DFT results

Formula, Case, Method, Remark, Base-10 logarithm of the per-site reverse rate constant in s⁻¹ at 300 °C and unit coverages
splitting of surface-bound O3 into surface-bound O2 and O on the rhodium (111) surface already carrying 1.3 cyclopentadienyl ligands per square nanometer, surface cell area 1.57 nm², harmonic transition-state theory on rev-vdW-DF2, "this method missed its lab check on clean surfaces' barriers; no saddle, as the path falls straight to the products; may be too fast, as any rise to the separated fragments isn't counted; a reactant or product has no intact minimum", -6.3
HCOOH* + F* → HCOO* + HF* on Ru(0001) (11.8 F/nm² precoverage), surface cell area 1.02 nm², harmonic transition-state theory on RPBE//rev-vdW-DF2, "an adsorbed state may be short-lived; only an estimate, as no saddle converged", 5.3